Calculated properties

diamond-cubic germanium, Ni on a lattice site (Ni$_\text{Ge}$), net spin 1 μB at charge -1 and 2 μB at charge -2; DD-r2SCAN + one-dimensional multiphonon theory with HSE06 coupling (remark: the spin is unsure; other routes probably dominate; such values missed their lab check badly, and real capture can be far faster); σ$_n$(T = 300 K) for direct multiphonon capture of an electron at a defect of charge -1: 2e-20 cm²
the aqueous equilibrium [NbO(OH)4(H2O)]⁻ + C2H2O4 ⇌ [NbO(C2O4)(OH)2(H2O)]⁻ + 2 H2O, ligand, in any protonation state: oxalate; ωB97M-V/SMD//B3LYP-D4 with no outer waters (remark: not checked against measurements, and ωB97M-V/SMD's mean absolute error on binding constants is 8.1 log units); logarithmic equilibrium constant log K at 25 °C: 19.2; standard-state reaction Gibbs free energy (25 °C): -109.4 kJ mol⁻¹
V_O–2F complex near the a-Al$_2$O$_3$/bixbyite In$_2$O$_3$(001) interface, 0.1 Å into the amorphous Al2O3 from interface 1; hybrid DFT (HSE06) (remark: one site in one model; a nearby site is lower; a lower state of another sort isn't counted; a lower structure may be missing; not checked against measurements); binding energy (positive if bound) relative to 2 free F atoms (Fermi level at the VBM of bixbyite In2O3): 4.01 eV; binding energy (positive if bound) relative to 2 free F atoms (Fermi level at mid-gap of bixbyite In2O3): 6.61 eV; binding energy (positive if bound) relative to 2 free F atoms (Fermi level at the CBM of bixbyite In2O3): 9.21 eV
wurtzite AlN (P63mc), Be on Al's site next to a vacancy of Al, net spin 1 μB at charge +1 and 0 μB at charge 0, in a metastable form at charge 0; hybrid DFT (HSE06) (remark: the same atoms are lower as another defect); mass-weighted displacement ΔQ between charge states +1 and 0: 1.24 amu^½ Å; max. atomic displacement, +1/0: 0.11 angstrom
bixbyite diindium trioxide (#206), F at an interstitial site (F$_\text{i}$), in its lowest form at each charge; HSEsol (remark: the same atoms are lower as another defect; not checked against measurements); (+/0) CTL above the VBM: 0.20 eV; rate of change with pressure of E$_T$ − E$_V$ for the (+1/0) level: -6 meV/GPa; pressure coefficient of the depth of the (+1/0) charge transition level below the conduction band edge: 40 meV/GPa
amorphous phase of In-Ga-Zn-O with 5:1:6 cation stoichiometry, O atom (of a hydroxyl; neighbours Zn at 2.06 Å (which has 4 O), Zn at 2.11 Å (4 O), In at 2.25 Å (6 O); H at 1.001 Å; 1.0 Å from the defect) at interstitial H (charge +1; as a hydroxyl; nearest metals Zn at 2.4 Å, Zn at 2.5 Å, In at 2.5 Å, Zn at 2.5 Å and Ga at 2.6 Å), 1 eV broadening, energy scale calibrated to ZnO's measured peak; r2SCAN with a full core hole (remark: not checked against measurements; a learned potential made the glass); O K-edge absorption intensity at the top of peak 1 of 2 (as a cross section): 0.87 Mb; O K-edge absorption cross section at the 2nd of 2 peaks: 1.56 Mb
hydroxylated wurtzite ZnO(0001) (5.6 bridging OH/nm²), C atom (in C2H6Ga; bonded to 3 H and Ga; one of 2 alike) of reacted GaMe3 (split into C2H6Ga (on O) and CH3 (on Zn)), coverage 0.92 per nm²; HSE06 ΔSCF on r2SCAN+rVV10 geometries (remark: not checked against measurements; the slab has an unscreened polarization field; other products may be lower); ΔE$_B$(C 1s) relative to gas-phase TMGa (C bound to 3 H and Ga): -2.32 eV
Ti located at the Σ5 (001) twist grain boundary of bcc Mo, one solute atom per 0.99 nm²; RPBE (remark: the same calculation in r2SCAN missed its lab check); min E$_{seg}$ vs. substitutional solute in bulk Mo (E$_{seg}$ < 0: segregation favored): 0.12 eV
non-crystalline In-Ga oxide of metal composition In:Ga = 2:1, O atom (bonded to 2 In and 2 Ga; 3.65 Å from the defect) at an O vacancy holding two H (charge +2; as one H on metal and a hydroxyl; the missing O was bonded to 4 In; nearest metals In at 2.1 Å, In at 2.2 Å, In at 2.3 Å, In at 2.6 Å and In at 3.6 Å); HSE06 on r2SCAN geometries (remark: such values missed their lab check; a learned potential made the glass); ¹⁷O NMR quadrupolar coupling parameter C_Q: -2.55 MHz
Al(CH3CH(CH2)CH3)2(acac) adsorbed on Al-terminated θ-CuAl2(001), acac: acetylacetonate; optB88-vdW//rev-vdW-DF2 (remark: the same calculation in rev-vdW-DF2 missed its lab check); adsorption energy E$_{ads}$ (negative = bound): -2.30 eV; formation energy relative to Al(s), CH$_4$(g), H$_2$O(g) and H$_2$(g): 5.83 eV
initially uncovered monoclinic-phase ZrO$_2$ (-111) facet following adsorption of 10.5 HCl per square nanometre, 1.33 nm² cell; HSE06//r2SCAN+rVV10 (remark: a rebuilt layer, which a real surface needn't reach); shift of the vacuum level from the unmodified surface, relative to the potential deep in the slab: 0.64 eV
gaseous AlMe(AsH3), name: (arsine)(methyl)aluminium; r2SCAN-D4//ωB97X-D3(BJ) (remark: not checked against measurements); IP_vert: 6.95 eV; adiabatic ionization energy (AIE): 6.48 eV
carbon-doped oxide (SiCOH) with two CH3 for every three Si (amorphous Si$_{27}$C$_{18}$O$_{45}$H$_{54}$ model), reaction Si-CH3 + HBr → Si-Br + CH4 of one molecule with one Si-CH3 bond, at one 1.85 Å bond picked for a low product, with the attacked Si bonded to 3 O and 1 C, and the leaving C to 3 H and 1 Si at angles of 111°, 111° and 111° to the bond; r2SCAN on r2SCAN+rVV10 geometries (remark: not checked against measurements; the glass is a bond-switching model); energy of the pre-reaction complex relative to the gas-phase molecule and the bare glass: 0.17 eV
gas-phase dissociative electron attachment e⁻ + ZrCl3(StBu) → ZrCl3 + StBu⁻; B2GP-PLYP-D3(BJ)//ωB97X-D3(BJ) (remark: not checked against measurements); thermodynamic energy threshold E$_{thr}$ at 0 K: 1.82 eV
the reaction BCl* → B* + Cl* on Ir(111); rev-vdW-DF2 (remark: this method missed its lab check); transition-state energy relative to the adsorbed reactant: 1.27 eV
cubic Nb (columbium) (#229), freestanding [110]-oriented nanowire, 1.34 nm in diameter,, 36 atoms per repeat; PBEsol on rescaled r2SCAN geometries (remark: this method missed its lab check on elements' work functions); work function Φ: 3.77 eV
bare Ru(0001) slab, reaction TiCl4 → TiCl3* + Cl* at a full inhibitor layer of aniline (bound by aniline → C6H6N* + ½ H2; 1.9 per nm²), 1.57 nm² cell; r2SCAN+rVV10; Ti–Cl distance between the reacting atoms in the transition state: 2.86 angstrom; Cl–Ru distance between the reacting atoms in the transition state: 2.46 angstrom
polar Pca2₁ Hf$_{0.5}$Zr$_{0.5}$O$_2$ with cation-site Ta and anion-site N fractions of 3.12% and 1.56% respectively, stress-free, one quasi-random Zr16Hf15TaO63N cell, uniform polarization reversal with the polar and spacer layers swapping roles; DFT (LDA) (remark: not checked against measurements); energy of the polarization-reversed state with respect to the starting state, for a fixed dopant arrangement: 7.0 meV per formula unit; switched charge density along c divided by two (P$_s$): 57.1 μC/cm2
tetragonal (P42/nmc) Hf$_{0.5}$Zr$_{0.5}$O$_2$:Ca with Ca at a cation-site fraction of 3.12% and compensating V_O at an O-site fraction of 1.56%, clamped to the polar phase's (111) plane at +2% biaxial strain, in its own lowest orientation, one quasi-random Zr16Hf15CaO63 cell; r2SCAN+rVV10 (remark: the tetragonal cell is distorted, and is tetragonal only on average); effective coordination number of Ca: 6.6; average first-shell bond length of Ca: 2.329 angstrom; effective coordination number of Hf: 6.4; average first-shell bond length of Hf: 2.125 angstrom; effective coordination number of Zr: 6.4; average first-shell bond length of Zr: 2.147 angstrom
mono-F-terminated Si(100)-(2×1) (one F bonded to each dimer atom), etch step F2(g) → F (on a further Ge and a further Si) + F (on a further Si), with the surface's Ge-Si parted (the first reaction of F2 near the Si-Ge back bond of (*Ge)SiF3; once the site has reacted with 2 F2; Ge in place of three of the site's Si neighbours), 1.18 nm² cell; RPBE//r2SCAN+rVV10 (remark: not checked against measurements); adsorption energy before reaction (negative if bound): 0.12 eV; ΔE$_{rxn}$ (separated reactants → product): -4.92 eV
bare W(110) slab, inhibitor layer of 1-octanethiol (bound by OctSH → C8H17S* + ½ H2), 1.48 nm² cell; r2SCAN+rVV10 (remark: this method missed its lab check on layers' densities and losses); saturation coverage, until sites run out or further molecules gain over 2.0 eV less than the first: 6.1 molecules per nm²
β-trisilicon tetranitride, substitutional P on the Si site (P$_\text{Si}$), charge -2, spin 1/2, about C1 symmetry, nucleus: N with 2 Si at 1.73 Å and 1 P at 1.76 Å, 1.76 Å from the atom with the most spin; hybrid DFT (HSE06) (remark: this charge is never the stable one); p-orbital spin population in the atom's PAW sphere: 0.025 electrons
amorphous phase of In-Ga-Zn-O with 3:2:1 cation stoichiometry, In atom (neighbours O at 2.13, 2.17, 2.25, 2.32 and 2.34 Å; nearest metal Ga at 3.08 Å; 2.16 Å from the defect) with the most spin in its sphere at an O vacancy (charge +1; the missing O was bonded to 1 In, 1 Ga and 1 Zn; nearest metals In at 2.2 Å, Ga at 2.5 Å, Zn at 2.6 Å, Zn at 2.7 Å and In at 3.4 Å); DFT (r2SCAN) (remark: not checked against measurements; a learned potential made the glass; it may ionize in a larger cell; this method's Ga and In couplings were 30 to 70% too small in two measured radicals; the isotropic part lacks core polarization; this form is never the stable one in HSE06); A$_{iso}$(¹¹⁵In): 3406 MHz; smallest-magnitude principal value of the ¹¹⁵In hyperfine tensor: 3370 MHz; ¹¹⁵In hyperfine interaction along the principal axis of second-strongest coupling: 3372 MHz; A$_{max}$(¹¹⁵In) (hyperfine principal value of largest magnitude): 3475 MHz
gaseous TaHF4, name: tetrafluorohydridotantalum; ωB97M-V//ωB97X-D3(BJ) (remark: not checked against measurements); IP_vert: 12.94 eV; adiabatic ionisation potential (AIP) for forming the rearranged cation: 10.12 eV; EA (vertical): 0.47 eV; adiabatic electron affinity (AEA): 1.21 eV; vertical photodetachment energy of the anion: 2.23 eV
cleavage of the Ge–O bond by H$_3$PO$_4$ in water for the Ge(OH)$_3$-OSi(OH)$_3$ cluster model of oxidized SiGe, 3 further explicit waters, etchant at 1 mol/L, associative path; ωB97M-V/C-PCM//B3LYP-D4 (remark: this method missed its lab check); relative Gibbs energy of the post-reaction complex (25 °C, separated reactants as zero): 15.9 kJ mol⁻¹
H-free a-SiO_xC_y with 9 at.% C (cell composition Si$_{42}$C$_{10}$O$_{64}$), one Ne atom; rev-vdW-DF2 on r2SCAN+rVV10 geometries (remark: not checked against measurements; the glass is a bond-switching model); binding energy at the deepest site in the host (free gas as zero, negative if bound, median across 5 cells): -0.10 eV
NH$_2$/OH/NH-terminated amorphous Si$_2$N$_2$O (1.7, 3.4 and 3.4 groups/nm², respectively), reaction O-H* + BCl3 → O-BCl2* + HCl, 1.18 nm² cell; r2SCAN+rVV10 (remark: not checked against measurements; its edge-sharing tetrahedra may be unusually reactive; one patch of a glass that a learned potential made; the adsorbed by-product has given its proton to another atom; the slab has a lower form); reaction energy from the separated reactants to the adsorbed products: -1.56 eV; desorption energy of the gaseous by-product: 0.75 eV
substitutional S on the Si site at the Si-terminated CoSi$_2$(111)/Ta-terminated WC-type TaN(0001) coincidence interface, one solute atom per 0.86 nm², matched at 7:12 surface cells, rotated by 10.9°, TaN strained by -2.2% and -2.2%; DFT (r2SCAN) (remark: not checked against measurements; an idealized interface, with no sites tried inside the TaN; the conductor would break within itself first); ΔE$_{seg}$ (substitutional site in bulk CoSi$_2$ → TaN fracture surface, < 0 if bound): -3.25 eV
gas-phase dissociative ionization e⁻ + ZnMe(StBu) → Zn(StBu) + CH3⁺ + 2 e⁻; ωB97M-V//ωB97X-D3(BJ) (remark: not checked against measurements); thermodynamic energy threshold E$_{thr}$ at 0 K: 12.88 eV
aqueous [In(H2PO2)(H2O)5]²⁺, octahedral, singlet, ligand bound by 1 O; ligand, in any protonation state: hypophosphite; B3LYP-D4/C-PCM with 12 explicit outer waters; average In–O(ligand) bond length: 2.144 angstrom; average In–O distance to the coordinated water molecules: 2.204 angstrom; hydrogen-bond number N$_{HB}$ (donor: solute, acceptor: outer waters): 9; number of H-bonds accepted by the solute from the outer waters: 4
glassy SiO$_2$, one Xe atom, at one cell's lowest site, centred 3.07 Å from the nearest atom of the undisturbed glass, closest contact Xe to O 3.18 Å; rev-vdW-DF2 on r2SCAN+rVV10 geometries (remark: not checked against measurements; a learned potential made the glass); gas insertion energy E$_{ins}$ (w.r.t. the free gas, negative for binding): 0.07 eV
Y-Ta co-doped m-ZrO$_2$ (P21/c), 6.25 cat% Y and 6.25 cat% Ta, clamped to the polar phase's (001) plane at -2% biaxial strain, in its own lowest orientation, one quasi-random Zr28Y2Ta2O64 cell; r2SCAN+rVV10; effective coordination number of O: 3.3; average first-shell bond length of O: 2.120 angstrom